Simulation summary

wurtzite AlN [P63mc, #186], Li–Sc complex (Li_Al–Sc_Al), charge 0, spin 1, about Cs symmetry, nucleus: Al with 4 N at 1.87 to 1.89 Å, 1.89 Å from the atom with the most spin, mean of 2 alike
functional: DD-PBE0 on HSE06 geometries
remark: the isotropic part lacks core polarization
isotropic ²⁷Al hyperfine coupling a: -12.9 MHz
axial ²⁷Al hyperfine coupling b (A∥ = a + 2b): 0.59 MHz

gaseous Al(allyl)Me2, name: (allyl)dimethylaluminium
functional: binary-encounter-Bethe (BEB) theory on G0W0 levels//ωB97X-D3(BJ)
remark: not checked against measurements
electron-impact ionization rate coefficient (Maxwellian electrons, kT = 2 eV): 5.8e-16 m³/s
electron-impact ionization rate coefficient (Maxwellian electrons, kT = 3 eV): 4.3e-15 m³/s
electron-impact ionization rate coefficient (Maxwellian electrons, kT = 5 eV): 2.7e-14 m³/s
electron-impact ionization rate coefficient (Maxwellian electrons, kT = 10 eV): 1.3e-13 m³/s

Ru(0001) slab with H adatoms in threefold fcc sites at full monolayer coverage, C atom (bonded to 2 H and 2 C) of intact adsorbed (3-aminopropyl)triethoxysilane, areal coverage of 0.63 per square nanometer
functional: r2SCAN ΔSCF on r2SCAN+rVV10 geometries
remark: its lab check passed, but had no case like this; at best metastable, as a reacted form is lower; the hole is probably overscreened in this small cell
core-level C 1s binding energy (from the Fermi level, calibrated to one measured line): 285.25 eV

hydroxylated hexagonal La2O3(0001) with a surface OH concentration of 10.0 × 10¹⁴ cm⁻², C atom (in C6H17HfN2O; bonded to 3 H and N; one of 2 alike) of the adsorbed product of the step O-Hf(NEtMe)3* + H2O → O-Hf(NEtMe)2(OH)* + HNEtMe (earlier: Hf(NEtMe)4 binds at O-H and loses NEtMe as HNEtMe), areal coverage of 0.83 per square nanometer
functional: PBEsol ΔSCF on r2SCAN+rVV10 geometries
remark: its lab check passed, but had no case like this; one of several forms of this termination; the surface is metastable, as it has a lower form; the product may have lower forms; a little less sure, as it converged slowly
core-level C 1s binding energy (from the vacuum level of the adsorbate-free surface, calibrated to one measured line): 289.21 eV

In-Zn-O in the amorphous phase (In:Zn at. ratio 2:1), O atom (bonded to 4 In at 2.14 to 2.25 Å), pristine, quenched model 5
functional: r2SCAN with semicore states
remark: such values missed their lab check; a learned potential made the glass
quadrupole coupling C_Q of ¹⁷O: -2.28 MHz

HfZrO4 [Pc], La on Zr's site next to W on Hf's site, polar orthorhombic phase, Hf and Zr in alternate (001) planes, charge -1, spin 1, about C1 symmetry, nucleus: W with 7 O at 1.93 to 2.26 Å, part of the defect and with the most spin
functional: DD-PBE0 on HSE06 geometries
net spin on the atom (in its Voronoi cell): 1.485 electrons

gaseous SiH3(SiMe3), name: (trimethylsilyl)silane
functional: G0W0@ωB97X-D3(BJ)//ωB97X-D3(BJ)
binding energy of occupied level 7 (counted from the highest, with levels of like energy grouped): 15.5 eV
binding energy of occupied level 8 (counted from the highest, with levels of like energy grouped): 17.9 eV

Ir(acac)(CO)2(a) → Ir(CO)2(a) + acac(a) on Si-covered Ir(211), 2.2 Si per nm², 1.82 nm² cell, acac: acetylacetonate
functional: r2SCAN+rVV10//rev-vdW-DF2
remark: the same calculation in rev-vdW-DF2 missed its lab check on clean surfaces' barriers; the saddle has no imaginary mode on a rigid slab; it binds differently on the clean surface
energy of the transition state less that on the clean surface, both relative to the gas: 1.69 eV

missing O atom near the interface of amorphous HfO2 with amorphous In2O3, 0.6 Å from interface 1 in a-In2O3, coordinated by 1 Hf and 2 In, EF at the a-In2O3 VBM, chemical potential referenced to O2 molecules
functional: DFT-r2SCAN
remark: one site in one model; not checked against measurements
formation energy (charge +1): 1.93 eV
formation energy (charge 0): 3.11 eV

In-Ga-O in the amorphous phase (In:Ga at. ratio 1:5), O atom (neighbours Ga at 1.88 Å (which has 3 O), Ga at 1.92 Å (5 O), Ga at 1.93 Å (5 O); 2.91 Å from the defect) at an O vacancy with one H 2.8 Å away (charge -1; as H on metal; the missing O was bonded to 3 Ga; the metals nearest to the vacant site are Ga at 1.5 Å, Ga at 1.7 Å, Ga at 2.2 Å, Ga at 3.2 Å and Ga at 3.3 Å)
functional: DFT-r2SCAN
remark: not checked against measurements; a learned potential made the glass; metals trap two of the electrons, and in HSE06 such forms are almost never as stable as charge +1; without the cell's charged background, about 0.2 eV higher per unit of positive charge; with the core hole its sign may differ
initial-state O 1s binding-energy shift (relative to its element's mean in the defect-free film): -0.54 eV
initial-state O 1s binding-energy shift (relative to the same atom without the defect): -0.81 eV

intermediate of the gas-phase oxidative addition Ir(hfac)(CO) + CH4 → IrH(hfac)(CH3)(CO), singlet, with both the old and the new bonds; hfac: hexafluoroacetylacetonate
functional: ωB97X-D3(BJ)
C-H distance (bond that the reaction breaks): 1.18 Å
C-H Mayer bond order (bond that the reaction breaks): 0.69
Ir-C distance (bond that the reaction forms): 2.33 Å
Ir-C Mayer bond order (bond that the reaction forms): 0.37
Ir-H distance (bond that the reaction forms): 1.75 Å
Ir-H Mayer bond order (bond that the reaction forms): 0.35

amorphous oxide with a metal composition of In:Ga:Zn = 2:3:1, Ga atom (bonded to 5 O; 3.81 Å from the defect) at an O vacancy holding two H (charge 0; as two H on metals; the missing O was bonded to 1 In and 2 Ga; nearest metals Ga at 1.8 Å, In at 2.2 Å, Ga at 2.4 Å, Ga at 3.4 Å and Ga at 3.8 Å)
functional: LAK on r2SCAN geometries
remark: such values missed their lab check; a learned potential made the glass
quadrupole coupling C_Q of ⁷¹Ga: -34.7 MHz

α-Al2O3 [R-3c, #167], Ir incorporated on the Al sublattice (Ir_Al), charge +1, spin 1/2, about C3 symmetry, nucleus: Al with 6 O at 1.83 to 2.01 Å, 2.85 Å from the atom with the most spin, mean of 3 alike
functional: PBEsol on HSE06 geometries
remark: the isotropic part lacks core polarization
isotropic ²⁷Al hyperfine coupling a: 7.27 MHz
axial ²⁷Al hyperfine coupling b (A∥ = a + 2b): 0.95 MHz

In-Ga-O in the amorphous phase (In:Ga at. ratio 1:1), O atom (bonded to 2 In and 1 Ga; 3.00 Å from the defect) at an O vacancy with one H 3.0 Å away (charge +1; as H on metal; the missing O was bonded to 2 In and 2 Ga; the metals nearest to the vacant site are In at 2.2 Å, Ga at 2.4 Å, Ga at 2.4 Å, In at 2.8 Å and Ga at 3.4 Å)
functional: DFT-r2SCAN
remark: such values missed their lab check; a learned potential made the glass
quadrupole coupling C_Q of ¹⁷O: 5.98 MHz
field-gradient asymmetry η: 0.73

Ga-Zn-O in the amorphous phase (Ga:Zn at. ratio 1:2), O atom (bonded to 4 Zn; 3.83 Å from the defect) at interstitial H (charge +1; as a hydroxyl; nearest metals Ga at 2.4 Å, Zn at 2.4 Å, Zn at 2.5 Å, Zn at 2.9 Å and Zn at 3.0 Å)
functional: HSE06 on r2SCAN geometries
remark: such values missed their lab check; a learned potential made the glass; includes a lasting rearrangement of the glass
quadrupole coupling C_Q of ¹⁷O: 1.72 MHz

the reaction MoCp(CO)2(NO)* + O* → Mo(CO)2(NO)* + cyclo[CH(O)CHCHCHCH]* on Mo(110) precovered with 4.6 O per nm², 1.75 nm² cell
functional: optB88-vdW//rev-vdW-DF2
remark: the same calculation in rev-vdW-DF2 missed its lab check on clean surfaces' barriers; the clean surface's value is doubtful; only an estimate, as no saddle converged; the clean surface's cell may differ in width; further bonds break past the saddle
energy of the transition state less that on the clean surface, both relative to the gas: -0.22 eV

monoclinic ZrO2, Be incorporated on the Zr sublattice (Be_Zr)
functional: DD-RSH-CAM
transition level above valence band (+2/+1): 1.94 eV

baddeleyite-type HfO2, Nb–Si complex (Nb_Hf–Si_Hf), overall spin moment 1 μB when the defect charge is -2, 2 μB when it is -3
functional: DFT-r2SCAN
remark: may be a broken-symmetry spin state; the pair isn't bound at some charges; from an extrapolated curve; such barriers missed their lab check, and real ones can be far lower
Marcus capture barrier (electron capture at charge -2): 0.19 eV

fluorinated wurtzite ZnO(0001) at a bridging F density of 5.6 per square nanometre, etch step *ZnF2 + HCl(g) → *ZnF2-Cl + H (on 1 F), where Cl is shared with Zn (HCl splitting its H-Cl bond), simulation box with 1.08 nm² in-plane area
functional: r2SCAN+rVV10
remark: not checked against measurements; other bonds change too; the polar slab has an unscreened field; the product isn't quite the equation's
reaction energy (from the separated reactants to the product): -1.20 eV

Ga dangling bond (backed by three N) with added NH2 near the interface of Al2O3 on Al0.25Ga0.75N(0001), distance from interface 1 0.8 Å, within Al0.25Ga0.75N, (0001) Ga-face in contact with Al2O3
functional: DFT-r2SCAN
remark: one site in one model; the site was built around H, so may be tight; a lower structure may be missing; the passivant also bonds to other atoms; its depth differs with its charge; not checked against measurements
binding energy (positive if bound) relative to a free NH2 radical (charge 0 before and after): 3.20 eV
binding energy (positive if bound) relative to a free NH2 radical (Fermi level at mid-gap of Al0.25Ga0.75N): 2.34 eV
binding energy (positive if bound) relative to a free NH2 radical (Fermi level at the CBM of Al0.25Ga0.75N): 3.12 eV

the reaction Co(EtCp)2* → Co(cyclo[C(CHCH3)CHCHCHCH])(EtCp)* + H* on Si-terminated CoSi2(111) precovered with 4.7 I per nm², 1.49 nm² cell
functional: harmonic transition-state theory on RPBE//rev-vdW-DF2
remark: includes a transfer of charge that depends on the cell, and is probably overstated; may be too fast, as any rise to the separated fragments isn't counted
log10 of the forward rate constant in s⁻¹ (200 °C): -0.6
log10 of the forward rate constant in s⁻¹ (300 °C): 1.8
log10 of the forward rate constant in s⁻¹ (400 °C): 3.5

Be-doped orthorhombic Pbcn HfO2 with 3.12% of cation sites doped and charge-compensating O vacancies on 1.56% of O sites, epitaxially strained to the (111) plane of the polar phase at +2% biaxial strain, in its own lowest-energy orientation, single Hf31BeO63 SQS
functional: DFT-PBEsol
remark: not checked against measurements
energy relative to the polar Pca21 film: 43.8 meV per formula unit

H abstraction from adsorbed Cu(acac)2, giving Cu(CH3C(O)CHC(CH2)O)(acac)* and H*, on θ-CuAl2(001) (Al termination) bearing a C2H5 precoverage of 5.5 nm⁻², 1.83 nm² cell, acac: acetylacetonate
functional: harmonic transition-state theory on r2SCAN+rVV10//rev-vdW-DF2
remark: the same calculation in rev-vdW-DF2 missed its lab check on clean surfaces' barriers; the surface itself rearranges; the layer rearranges into a higher form than its reference, and a lower one may exist; an adsorbed state may be short-lived; it may split as it lands; may be too fast, as any rise to the separated fragments isn't counted
log10 of the forward rate constant in s⁻¹ (300 °C): 1.1
log10 of the forward rate constant in s⁻¹ (400 °C): 2.9

surface step CNC(CH3)NC* + O* → CNC(CH2)NC* + OH* on the (111) face of nickel
functional: rev-vdW-DF2
remark: this method missed its lab check
activation barrier from the separately adsorbed reactants: 1.38 eV

diamond cubic Si [Fd-3m], Au on Si's site next to Ge on Si's site, charge +1, spin 1, about Cs symmetry, nucleus: Si with 4 Si at 2.35 to 2.36 Å, 5.87 Å from the atom with the most spin
functional: DD-PBE0 on HSE06 geometries
remark: the ground state is unsure
net spin on the atom (in its Voronoi cell): 0.026 electrons

Si nitride Si-N bond cleavage by H2F3⁻ (Si(NH2)(OH)2-N(SiH3)2 cluster, aqueous phase), 3 additional explicit water molecules, 1 M etchant, associative mechanism
functional: ωB97M-V/SMD//B3LYP-D4
remark: this method missed its lab check; probably overstates the barrier, as another protonated group would leave first; ωB97M-V's Si-N barriers are far below those from measured etch rates
gas-phase electronic part of the Gibbs energy barrier at 25 °C: 39.2 kJ/mol
continuum solvation part of the Gibbs energy barrier at 25 °C: -2.4 kJ/mol
zero-point part of the Gibbs energy barrier at 25 °C: -10.0 kJ/mol
thermal enthalpy part of the Gibbs energy barrier at 25 °C: -4.5 kJ/mol
entropic (-TΔS) part of the Gibbs energy barrier at 25 °C: 10.1 kJ/mol

Ga-Zn-O in the amorphous phase (Ga:Zn at. ratio 2:1), 16 O atoms (those within 4 Å of the defect) at an O vacancy with one H 2.2 Å away (charge -1; as H on metal; the missing O was bonded to 2 Ga and 1 Zn; the metals nearest to the vacant site are Ga at 1.2 Å, Zn at 1.9 Å, Ga at 2.4 Å, Ga at 2.7 Å and Zn at 3.1 Å)
functional: DFT-r2SCAN
remark: not checked against measurements; a learned potential made the glass; metals trap two of the electrons; without the cell's charged background, about 0.2 eV higher per unit of positive charge
mean initial-state O 1s binding-energy shift (relative to the same atoms without the defect): -0.01 eV

amorphous oxide with a metal composition of In:Ga:Zn = 1:1:2, O atom (bonded to 1 In, 1 Ga and 1 Zn; 3.53 Å from the defect) at an O vacancy (charge +2; the missing O was bonded to 4 In; nearest metals In at 2.3 Å, In at 2.4 Å, In at 2.4 Å, Zn at 2.8 Å and In at 3.3 Å)
functional: DFT-r2SCAN
remark: not checked against measurements; a learned potential made the glass; includes a lasting rearrangement of the glass; without the cell's charged background, about 0.2 eV higher per unit of positive charge; with the core hole its sign may differ
initial-state O 1s binding-energy shift (relative to its element's mean in the defect-free film): -0.46 eV
initial-state O 1s binding-energy shift (relative to the same atom without the defect): -0.02 eV

zinc-blende InP [F-43m, #216], C–Cd complex (C_P–Cd_In), charge -1, spin 1/2, about C3v symmetry, nucleus: P with 3 In at 2.53 to 2.55 Å and 1 Cd at 2.56 Å, 4.3 Å from the atom with the most spin, mean of 3 alike
functional: r2SCAN on HSE06 geometries
remark: the isotropic part lacks core polarization
isotropic ³¹P hyperfine coupling a: 13.5 MHz
axial ³¹P hyperfine coupling b (A∥ = a + 2b): 9.28 MHz

an O vacancy near the interface of Si2N2O on Si(001), 4.0 Å into the amorphous Si2N2O from interface 1, at a site bonded to 2 Si
functional: DFT-HSE06
remark: one site in one model; one charge is only metastable; this method missed its lab check
transition level above valence band of Si (+2/0): -0.46 eV
transition level below conduction band of Si (+2/0): 1.59 eV
transition level above valence band of amorphous Si2N2O (+2/0): 1.18 eV
transition level below conduction band of amorphous Si2N2O (+2/0): 3.83 eV
transition level above valence band of Si (+1/0): -1.20 eV
transition level below conduction band of Si (+1/0): 2.33 eV

InGaZnO4 in the amorphous phase, In atom (neighbours O at 2.11, 2.15, 2.18, 2.26, 2.27 and 2.51 Å; nearest metal In at 3.16 Å; 5.72 Å from the defect) at an O vacancy holding one H (charge 0; as H on metal; the missing O was bonded to 1 Ga and 2 Zn; nearest metals Zn at 1.8 Å, Ga at 1.9 Å, Zn at 2.0 Å, Zn at 2.7 Å and Zn at 3.3 Å)
functional: LAK on r2SCAN geometries
remark: a learned potential made the glass; it may ionize in a larger cell; this form is never the stable one in HSE06
net s spin on the atom (in its PAW sphere): 0.001 electrons
net p spin on the atom (in its PAW sphere): 0.000 electrons
net d spin on the atom (in its PAW sphere): 0.000 electrons

amorphous oxide with a metal composition of In:Ga:Zn = 2:1:3, O atom (bonded to 2 Ga and 1 Zn; 3.45 Å from the defect) at an O vacancy (charge 0; the missing O was bonded to 2 In, 1 Ga and 1 Zn; nearest metals In at 1.7 Å, Zn at 1.9 Å, Ga at 2.1 Å, In at 2.7 Å and Zn at 3.7 Å)
functional: DFT-r2SCAN
remark: such values missed their lab check; a learned potential made the glass
quadrupole coupling C_Q of ¹⁷O: -3.95 MHz
field-gradient asymmetry η: 0.82